Calculated properties

GGA-PBEsol predicts that the band of the umbrella of CH3 bonded to Si (3 modes per cell) at the reacting site before the step O-H* + HfCl4 → O-HfCl3* + HCl on α-cristobalite SiO2(101) with 2.4 OSiMe3 and 2.4 OH per nm² (1.6 nm² cell) (remark: not checked against measurements; one of several forms of this termination; rough, from few k-points) has a total in-plane IR intensity per cell (both components added) of 150 km/mol.